With r²SCAN ΔSCF, we obtain for the vacancy-Nb pair (V$_{W}$–Nb$_{W}$) in tungstenite (tungsten disulphide) (P6$_3$/mmc, No. 194) (2H polytype, at the measured lattice, charge -1, atom: W with 6 S at 2.39 to 2.40 Å, 3.2 Å from the defect) (remark: such values missed their lab check, which had only other elements) a W 4f core-level shift relative to the perfect crystal of -0.45 eV, an initial-state W 4f binding-energy shift with respect to the pristine crystal of -0.43 eV and a screening contribution to the W 4f binding-energy shift with respect to the pristine crystal of -0.02 eV.
With PBEsol ΔSCF on r²SCAN geometries, we obtain for the Ta-O pair (Ta$_{W}$–O$_{Se}$) in 2H-tungsten(IV) selenide (P6$_3$/mmc, No. 194) (2H polytype, at the measured lattice, charge -1, atom: W with 1 O at 2.07 Å and 5 Se at 2.52 to 2.54 Å, 2.1 Å from the defect) (remark: such values missed their lab check, which had only other elements) a W 4f core-level shift relative to the perfect crystal of -0.17 eV.